Computed values

With PET-OMat-S (machine-learned potential), we obtain for B3AlN4 [Cm] an atomic volume of 7.5 Å^3/atom. Calculations on YTiNb2Ge2 [P4mm] with PET-MAD-S 1.6 (machine-learned potential) yield a formation energy of -0.59 eV per atom.